Simulation summary

crystal & space group & case & method & result \\
\hline
Lu₂YN₃ & P3̄m1, no. 164 & neutral V_N, nitrogen chemical potential at its upper limit & r2SCAN meta-GGA & defect formation energy 3.12 eV \\
Mo₉Pd₂Pt & C2/m, no. 12 & - & DFT (PBEsol) & volume 15.2 Å³ per atom \\